Calculated properties

## one Ti atom adsorbed on the Ta-terminated side of a clean θ-TaN(0001) slab
RPBE results
remark: the same calculation in r2SCAN+rVV10 missed its lab check on metal adatoms
adsorption energy relative to the free atom (negative = bound): -4.862 eV

## single Cu adatom on a 1.5% biaxially stretched Cu(111) surface
r2SCAN+rVV10 results
remark: this method missed its lab check on metal adatoms
adsorption energy relative to the free atom (negative = bound): -3.187 eV

## Mo self-adatom on Mo(110) with 25 at.% Ge in the outermost layer
RPBE results
remark: the same calculation in r2SCAN+rVV10 missed its lab check on metal adatoms; the added element's arrangement is assumed
adsorption energy relative to the free atom (negative = bound): -3.992 eV

## isolated Cu adatom on strained Ru(0001) (in-plane ε$_{xx}$ = ε$_{yy}$ = −1.5%)
r2SCAN+rVV10 results
remark: this method missed its lab check on metal adatoms
adsorption energy relative to the free atom (negative = bound): -3.618 eV